Computed values

1. Ca$_4$SiN$_4$ (space group P2$_1$/c, No. 14), Ca vacancy (V$_\text{Ca}$), site 4e at 0.35 0.65 0.23: r2SCAN with HSE06 band edges transition level above valence band (-1/-2) 1.19 eV, transition level below conduction band (-1/-2) 1.28 eV
2. Ti$_2$AsTe$_6$ (space group C2/m, No. 12): r2SCAN+rVV10 layer thickness between outermost nuclei 3.54 Å, layer spacing in the crystal 6.67 Å, shortest contact between layers 3.76 Å
3. baddeleyite (zirconium oxide), N–La defect pair (N$_\text{O}$–La$_\text{Zr}$): HSE06 (remark: the host may rearrange around La_Zr–N_O(+6); La_Zr–N_O(+6) may not be converged; the host may rearrange around La_Zr(+1)) binding energy (positive if they attract) (La_Zr(+1) + N_O(+5) → La_Zr–N_O(+6)) 1.31 eV
4. YRuO$_4$(001) surface (space group P2$_1$/c, No. 14), RuO termination above O, from the bulk band edges: r²SCAN ionization energy 5.95 eV